GGA-PBEsol run on InSc5Al2N8 in I-4m2 finished: electron effective mass m* = 0.35 m0